Simulation summary

We ran r2SCAN on Sr<sub>2</sub>Ni<sub>3</sub>PdGe<sub>4</sub> in P-4m2, tetragonal and found that its unscreened free-carrier plasma energy ħω_p is 4.66 eV, its smallest principal Drude plasma energy ħω_p is 3.23 eV, its lowest plasmon frequency is 14.43 eV, its Q<sub>LSP</sub> (−ε′/ε″) at 633 nm is 0.71, its solar absorptivity of the opaque material is 36 % and its light transmittance τ<sub>v</sub> of a 10 nm layer is 42 %.
We ran r²SCAN+rVV10 on Y<sub>4</sub>NBr<sub>3</sub>Cl<sub>2</sub> in C2/m, monoclinic and found that its unscreened free-carrier plasma energy ħω_p is 1.56 eV, its smallest principal Drude plasma energy ħω_p is 0.31 eV, its lowest plasmon frequency is 1.00 eV, its above-plasmon transparency window width is 0.00 eV, its solar absorptivity of the opaque material is 62 % and its light transmittance τ<sub>v</sub> of a 10 nm layer is 55 %.
We ran r2SCAN on Li5Hg3 in Cmmm and found that its unscreened free-carrier plasma energy ħω_p is 6.49 eV, its smallest principal Drude plasma energy ħω_p is 6.40 eV, its lowest plasmon frequency is 7.10 eV, its Q<sub>LSP</sub> (−ε′/ε″) at 633 nm is 1.9, its solar absorptivity of the opaque material is 16 % and its light transmittance τ<sub>v</sub> of a 10 nm layer is 33 %.
We ran r2SCAN on Sr2MgAu2 in C2/m and found that its unscreened free-carrier plasma energy ħω_p is 3.40 eV, its smallest principal Drude plasma energy ħω_p is 3.25 eV, its lowest plasmon frequency is 4.17 eV, its above-plasmon transparency window width is 0.00 eV, its Q<sub>LSP</sub> (−ε′/ε″) at 633 nm is 1.0 and its solar absorptivity of the opaque material is 31 %.
We ran r²SCAN+rVV10 on FrKTe<sub>4</sub> in P4/mmm, tetragonal and found that its unscreened free-carrier plasma energy ħω_p is 6.60 eV, its smallest principal Drude plasma energy ħω_p is 0.24 eV, its lowest plasmon frequency is 4.18 eV, its above-plasmon transparency window width is 0.38 eV, its Q<sub>LSP</sub> (−ε′/ε″) at 633 nm is 10 and its solar absorptivity of the opaque material is 32 %.
When YAu3 in Pmmn is calculated with r2SCAN, the unscreened free-carrier plasma energy ħω_p is 4.73 eV, the smallest principal Drude plasma energy ħω_p is 4.35 eV, the lowest plasmon frequency is 11.84 eV, the Q<sub>LSP</sub> (−ε′/ε″) at 633 nm is 0.58, the solar absorptivity of the opaque material is 36 % and the light transmittance τ<sub>v</sub> of a 10 nm layer is 34 %.
When TaRh<sub>4</sub>In<sub>3</sub> in P4/mmm, tetragonal is calculated with r2SCAN, the unscreened free-carrier plasma energy ħω_p is 4.59 eV, the smallest principal Drude plasma energy ħω_p is 4.16 eV, the lowest plasmon frequency is 12.41 eV, the solar absorptivity of the opaque material is 43 %, the light transmittance τ<sub>v</sub> of a 10 nm layer is 25 % and the bandwidth of hyperbolic dispersion is 0.00 eV.
We ran r2SCAN on Mg<sub>3</sub>Pd<sub>4</sub>Al<sub>2</sub> in P-3m1, trigonal and found that its unscreened free-carrier plasma energy ħω_p is 6.88 eV, its smallest principal Drude plasma energy ħω_p is 5.98 eV, its lowest plasmon frequency is 15.49 eV, its Q<sub>LSP</sub> (−ε′/ε″) at 633 nm is 1.7, its solar absorptivity of the opaque material is 27 % and its light transmittance τ<sub>v</sub> of a 10 nm layer is 58 %.
We ran r2SCAN on CaAgSn<sub>2</sub> in I4/mmm, tetragonal and found that its unscreened free-carrier plasma energy ħω_p is 4.17 eV, its lowest plasmon frequency is 12.35 eV, its Q<sub>LSP</sub> (−ε′/ε″) at 633 nm is 1.0, its solar absorptivity of the opaque material is 24 %, its light transmittance τ<sub>v</sub> of a 10 nm layer is 20 % and its bandwidth of hyperbolic dispersion is 0.00 eV.
We ran r2SCAN on CaCu5Ga7 in Imm2 and found that its unscreened free-carrier plasma energy ħω_p is 5.43 eV, its smallest principal Drude plasma energy ħω_p is 5.27 eV, its lowest plasmon frequency is 14.58 eV, its Q<sub>LSP</sub> (−ε′/ε″) at 633 nm is 0.45, its solar absorptivity of the opaque material is 29 % and its light transmittance τ<sub>v</sub> of a 10 nm layer is 14 %.
We ran r2SCAN on YCu2Zn in Pnma and found that its unscreened free-carrier plasma energy ħω_p is 4.24 eV, its smallest principal Drude plasma energy ħω_p is 2.61 eV, its lowest plasmon frequency is 13.08 eV, its Q<sub>LSP</sub> (−ε′/ε″) at 633 nm is 0.30, its solar absorptivity of the opaque material is 36 % and its light transmittance τ<sub>v</sub> of a 10 nm layer is 26 %.
We ran r2SCAN on La<sub>2</sub>Zn<sub>2</sub>Si<sub>3</sub> in Cmcm, orthorhombic and found that its unscreened free-carrier plasma energy ħω_p is 2.55 eV, its smallest principal Drude plasma energy ħω_p is 2.36 eV, its lowest plasmon frequency is 13.91 eV, its Q<sub>LSP</sub> (−ε′/ε″) at 633 nm is 0.10, its solar absorptivity of the opaque material is 41 % and its light transmittance τ<sub>v</sub> of a 10 nm layer is 24 %.
When Fe<sub>2</sub>PtCu in P4/mmm, tetragonal is calculated with r2SCAN, the unscreened free-carrier plasma energy ħω_p is 5.96 eV, the smallest principal Drude plasma energy ħω_p is 5.42 eV, the Q<sub>LSP</sub> (−ε′/ε″) at 633 nm is 0.41, the solar absorptivity of the opaque material is 34 %, the light transmittance τ<sub>v</sub> of a 10 nm layer is 22 % and the bandwidth of hyperbolic dispersion is 0.00 eV.
When Mn<sub>2</sub>CrAl in Fm-3m, cubic is calculated with r2SCAN, the unscreened free-carrier plasma energy ħω_p is 3.97 eV, the lowest plasmon frequency is 15.45 eV, the solar absorptivity of the opaque material is 49 %, the light transmittance τ<sub>v</sub> of a 10 nm layer is 38 % and the average interband contribution to Im(ε) in the 800–2500 nm range is 23.
When CaIn<sub>2</sub>Ga<sub>2</sub> in I4/mmm, tetragonal is calculated with r2SCAN, the unscreened free-carrier plasma energy ħω_p is 4.86 eV, the smallest principal Drude plasma energy ħω_p is 3.31 eV, the lowest plasmon frequency is 12.02 eV, the Q<sub>LSP</sub> (−ε′/ε″) at 633 nm is 0.05, the solar absorptivity of the opaque material is 36 % and the light transmittance τ<sub>v</sub> of a 10 nm layer is 12 %.
We ran r2SCAN on Cu2HoSi2 in I4/mmm and found that its unscreened free-carrier plasma energy ħω_p is 5.06 eV, its smallest principal Drude plasma energy ħω_p is 5.01 eV, its lowest plasmon frequency is 17.00 eV, its Q<sub>LSP</sub> (−ε′/ε″) at 633 nm is 0.01, its solar absorptivity of the opaque material is 46 % and its light transmittance τ<sub>v</sub> of a 10 nm layer is 29 %.
We ran r2SCAN on SrCu<sub>5</sub>P<sub>2</sub> in Immm, orthorhombic and found that its unscreened free-carrier plasma energy ħω_p is 4.56 eV, its smallest principal Drude plasma energy ħω_p is 4.31 eV, its lowest plasmon frequency is 15.45 eV, its solar absorptivity of the opaque material is 51 %, its light transmittance τ<sub>v</sub> of a 10 nm layer is 48 % and its bandwidth of hyperbolic dispersion is 0.00 eV.
When La<sub>4</sub>ReBr<sub>5</sub> in C2/m, monoclinic is calculated with r²SCAN+rVV10, the unscreened free-carrier plasma energy ħω_p is 1.01 eV, the smallest principal Drude plasma energy ħω_p is 0.28 eV, the lowest plasmon frequency is 0.82 eV, the above-plasmon transparency window width is 0.00 eV, the solar absorptivity of the opaque material is 73 % and the light transmittance τ<sub>v</sub> of a 10 nm layer is 58 %.
We ran r²SCAN+rVV10 on Y<sub>2</sub>As in Cmcm, orthorhombic and found that its unscreened free-carrier plasma energy ħω_p is 3.07 eV, its smallest principal Drude plasma energy ħω_p is 2.27 eV, its lowest plasmon frequency is 14.65 eV, its solar absorptivity of the opaque material is 53 %, its light transmittance τ<sub>v</sub> of a 10 nm layer is 46 % and its bandwidth of hyperbolic dispersion is 0.00 eV.
We ran r2SCAN on CaIr<sub>2</sub>Zn<sub>3</sub> in Cmcm, orthorhombic and found that its unscreened free-carrier plasma energy ħω_p is 4.04 eV, its smallest principal Drude plasma energy ħω_p is 2.86 eV, its lowest plasmon frequency is 13.48 eV, its Q<sub>LSP</sub> (−ε′/ε″) at 633 nm is 0.06, its solar absorptivity of the opaque material is 43 % and its light transmittance τ<sub>v</sub> of a 10 nm layer is 36 %.
When TiTa<sub>3</sub>Ge<sub>2</sub>C<sub>2</sub> in P3m1, trigonal is calculated with r2SCAN, the unscreened free-carrier plasma energy ħω_p is 4.60 eV, the smallest principal Drude plasma energy ħω_p is 3.66 eV, the lowest plasmon frequency is 21.55 eV, the solar absorptivity of the opaque material is 42 %, the light transmittance τ<sub>v</sub> of a 10 nm layer is 26 % and the bandwidth of hyperbolic dispersion is 0.00 eV.
We ran r2SCAN on Ti<sub>3</sub>Mn<sub>2</sub>Cu in P4/mmm, tetragonal and found that its unscreened free-carrier plasma energy ħω_p is 4.66 eV, its smallest principal Drude plasma energy ħω_p is 3.77 eV, its lowest plasmon frequency is 15.79 eV, its Q<sub>LSP</sub> (−ε′/ε″) at 633 nm is 0.05, its solar absorptivity of the opaque material is 44 % and its light transmittance τ<sub>v</sub> of a 10 nm layer is 33 %.
We ran r2SCAN on Sr<sub>2</sub>PdAu<sub>3</sub>Zn<sub>4</sub> in P-4m2, tetragonal and found that its unscreened free-carrier plasma energy ħω_p is 5.00 eV, its smallest principal Drude plasma energy ħω_p is 3.76 eV, its lowest plasmon frequency is 8.69 eV, its Q<sub>LSP</sub> (−ε′/ε″) at 633 nm is 0.99, its solar absorptivity of the opaque material is 27 % and its light transmittance τ<sub>v</sub> of a 10 nm layer is 33 %.
When CaAu<sub>2</sub>Al in R-3m, rhombohedral is calculated with r2SCAN, the unscreened free-carrier plasma energy ħω_p is 6.77 eV, the smallest principal Drude plasma energy ħω_p is 4.00 eV, the lowest plasmon frequency is 8.53 eV, the Q<sub>LSP</sub> (−ε′/ε″) at 633 nm is 1.4, the solar absorptivity of the opaque material is 31 % and the light transmittance τ<sub>v</sub> of a 10 nm layer is 52 %.
We ran r2SCAN on TaNb<sub>6</sub>W in Amm2, orthorhombic and found that its unscreened free-carrier plasma energy ħω_p is 7.36 eV, its smallest principal Drude plasma energy ħω_p is 6.87 eV, its lowest plasmon frequency is 13.71 eV, its Q<sub>LSP</sub> (−ε′/ε″) at 633 nm is 0.08, its solar absorptivity of the opaque material is 31 % and its light transmittance τ<sub>v</sub> of a 10 nm layer is 22 %.
We ran r2SCAN on Y<sub>2</sub>Zn<sub>7</sub>Ga in P-4m2, tetragonal and found that its unscreened free-carrier plasma energy ħω_p is 5.86 eV, its smallest principal Drude plasma energy ħω_p is 5.40 eV, its lowest plasmon frequency is 13.25 eV, its Q<sub>LSP</sub> (−ε′/ε″) at 633 nm is 0.23, its solar absorptivity of the opaque material is 35 % and its light transmittance τ<sub>v</sub> of a 10 nm layer is 32 %.
When Ca<sub>6</sub>Sn<sub>2</sub>ON in Fm-3m, cubic is calculated with r2SCAN, the unscreened free-carrier plasma energy ħω_p is 2.89 eV, the lowest plasmon frequency is 10.59 eV, the solar absorptivity of the opaque material is 70 %, the light transmittance τ<sub>v</sub> of a 10 nm layer is 58 % and the average interband contribution to Im(ε) in the 800–2500 nm range is 2.3.
When Mg<sub>2</sub>ZrGa in P4/mmm, tetragonal is calculated with r2SCAN, the unscreened free-carrier plasma energy ħω_p is 4.33 eV, the smallest principal Drude plasma energy ħω_p is 3.82 eV, the lowest plasmon frequency is 14.03 eV, the solar absorptivity of the opaque material is 46 %, the light transmittance τ<sub>v</sub> of a 10 nm layer is 29 % and the bandwidth of hyperbolic dispersion is 0.00 eV.
We ran r2SCAN on YCu<sub>11</sub>Al in C2/m, monoclinic and found that its unscreened free-carrier plasma energy ħω_p is 5.18 eV, its smallest principal Drude plasma energy ħω_p is 4.44 eV, its lowest plasmon frequency is 12.44 eV, its Q<sub>LSP</sub> (−ε′/ε″) at 633 nm is 1.0, its solar absorptivity of the opaque material is 26 % and its light transmittance τ<sub>v</sub> of a 10 nm layer is 31 %.
We ran r2SCAN on Ti<sub>2</sub>Ta<sub>3</sub>B<sub>6</sub> in Cmmm, orthorhombic and found that its unscreened free-carrier plasma energy ħω_p is 3.79 eV, its smallest principal Drude plasma energy ħω_p is 3.17 eV, its lowest plasmon frequency is 22.63 eV, its solar absorptivity of the opaque material is 45 %, its light transmittance τ<sub>v</sub> of a 10 nm layer is 26 % and its bandwidth of hyperbolic dispersion is 0.00 eV.
When Nb<sub>4</sub>InC<sub>2</sub>S in P-6m2, hexagonal is calculated with r2SCAN, the unscreened free-carrier plasma energy ħω_p is 4.39 eV, the smallest principal Drude plasma energy ħω_p is 2.12 eV, the lowest plasmon frequency is 20.99 eV, the Q<sub>LSP</sub> (−ε′/ε″) at 633 nm is 0.09, the solar absorptivity of the opaque material is 41 % and the light transmittance τ<sub>v</sub> of a 10 nm layer is 29 %.
We ran r2SCAN on LaPd<sub>6</sub>Zn in P4/mmm, tetragonal and found that its unscreened free-carrier plasma energy ħω_p is 3.41 eV, its smallest principal Drude plasma energy ħω_p is 3.32 eV, its lowest plasmon frequency is 9.93 eV, its solar absorptivity of the opaque material is 45 %, its light transmittance τ<sub>v</sub> of a 10 nm layer is 25 % and its bandwidth of hyperbolic dispersion is 0.00 eV.